First-principles data

Ga2Sn2O5 (Pbcn)
functional: r²SCAN+rVV10
formation energy: -1.81 eV/atom

MoBe12 (I4/mmm)
functional: r2SCAN
density: 3.11 g/cm³
energy above competing phases: -25 meV/atom
cohesive energy: 4.07 eV/atom
states at Fermi level: 0.12 per eV per atom
measured: density 3 g/cm³ (ceramic, 298 K)